Simulation summary

ZrO2(-111) (monoclinic, hydroxylated, bridging OH at 4.5 nm⁻²), surface O atom (bonded to 3 Zr, and to Al of the adsorbate; 0.8 Å below the adsorbate-free surface's top heavy atom) beside intact adsorbed AlCl3, coverage = 0.75/nm2
functional: r2SCAN on r2SCAN+rVV10 geometries
remark: a bond of the surface opens
net Bader charge of the oxygen atom in the ground state: -1.46 e
final-state Bader charge of O, including the core-hole charge: -0.89 e